DFT results

| crystal | symmetry | functional | remark | result |
|---|---|---|---|---|
| Ta5FeRu4 | P4/mmm | r2SCAN | - | resistivity–mean free path product along the worst axis 30.2 ×10⁻¹⁶ Ω m²; transport spin polarization 5 % |
| BiSnSe | P3m1 | r²SCAN+rVV10 | - | calculated Eg^dir 0.31 eV; bandgap calculated with spin–orbit coupling (SOC) 0.00 eV |
| Ta4Mo | I4/m | r2SCAN | - | atomic volume 17.5 A^3/atom |
| LiCaRhH6 | F-43m | r2SCAN | - | E_f -0.58 eV per atom |
| TaSn2 | Fddd | r2SCAN | - | optical reflectivity R at 450 nm 49 %; optical reflectivity R at 550 nm 51 %; optical reflectivity R at 633 nm 50 %; optical reflectivity R at 650 nm 50 % |
| NiPtGe2 | P2_1/m | r2SCAN | metallic, and in good metals electrons carry most of the heat | B/G 2.37; longitudinal sound velocity vL 4.66 km/s; transverse wave speed cT 2.42 km/s; mean acoustic wave velocity 2.71 km/s; Debye temperature 328 K; theoretical minimum κL 0.87 W m⁻¹ K⁻¹ |
| BaAgGa2Al | I-4m2 | r2SCAN | - | n(Ga 4p) per atom summed over filled states 2.6; centre of gravity of the occupied Ga 4p states with respect to the Fermi energy -2.36 eV; n(Al 3p) per atom summed over filled states 2.3; centre of gravity of the occupied Al 3p states with respect to the Fermi energy -3.13 eV |
| VPd2Pt5 | Pbam | r2SCAN | - | nearest-neighbour bond length d(V–Pt) 2.68 Å; nearest-neighbour bond length d(Pd–Pt) 2.69 Å; minimum Pt–Pt interatomic distance 2.73 Å |